β-ZrF₄ (1̄11) surface, reaction Zr(acac)* + F* + Sn(acac)2(g) → Zr(acac)2* + SnF(acac)(g) at a top Zr atom (originally bonded to 6 F), 1.80 nm² cell
functional: RPBE//r²SCAN+rVV10
remark: not checked against measurements
reaction energy ΔE for taking up the ligand: 0.23 eV

surface-fluorinated β-Ga₂O₃(010), 11.6 F nm⁻², reaction Ga(CH3CN)* + CH3CN(g) → Ga(CH3CN)2* at a top Ga atom (originally bonded to 3 F and 2 O), 1.37 nm² cell
functional: ωB97M-V//r²SCAN+rVV10
remark: not checked against measurements; a state may be metastable; the surface is metastable, as it has a lower form
reaction energy ΔE for taking up the ligand: -0.30 eV

α-AlF₃(011̄2) with one extra AlF₃ formula unit, reaction Al* + F* + CH4(g) → Al(CH3)* + HF(g) at the added Al atom (originally bonded to 5 F), 1.92 nm² cell
functional: HSE06-D3(BJ)//r²SCAN+rVV10
remark: not checked against measurements
reaction energy ΔE for taking up the ligand: 1.71 eV

clean monoclinic HfO₂(1̄11) surface, reaction Hf(SCH3)* + CH3SH(g) → Hf(SCH3)2* + H* (on O) at a top Hf atom (originally bonded to 6 O), 1.31 nm² cell
functional: r²SCAN+rVV10
remark: not checked against measurements
reaction energy ΔE for taking up the ligand: -1.43 eV

(100)-oriented HfF₄ surface, reaction Hf* + F* + CH3COOH(g) → Hf(CH3COO)* + HF(g) at a top Hf atom (originally bonded to 6 F), 1.52 nm² cell
functional: ωB97M-V//r²SCAN+rVV10
remark: not checked against measurements
reaction energy ΔE for taking up the ligand: -0.86 eV

fluorine-passivated α-Al₂O₃(0001) with 10.2 fluorine atoms per nm², reaction Al(acac)* + F* + Hacac(g) → Al(acac)2* + HF(g) at a top Al atom (originally bonded to 3 F and 3 O), in a rebuilt form of the surface, 1.37 nm² cell
functional: ωB97M-V//r²SCAN+rVV10
remark: not checked against measurements; crowded by its periodic images; the starting site has a lower form; the surface has many rebuilt forms, and lower ones may exist
reaction energy ΔE for taking up the ligand: -0.71 eV

CoCl₂(101̄4) slab with one more CoCl₂ unit, reaction Co* + TMEDA(g) → Co(TMEDA)* (TMEDA = tetramethylethylenediamine) at the added Co atom (originally bonded to 4 Cl), 1.49 nm² cell
functional: r²SCAN+rVV10
remark: not checked against measurements
reaction energy ΔE for taking up the ligand: -2.74 eV

GaF₃(011̄2) slab with one more GaF₃ unit, reaction GaCl* + F* + HCl(g) → GaCl2* + HF(g) at the added Ga atom (originally bonded to 6 F), 2.01 nm² cell
functional: rev-vdW-DF2//r²SCAN+rVV10
remark: not checked against measurements
reaction energy ΔE for taking up the ligand: -0.21 eV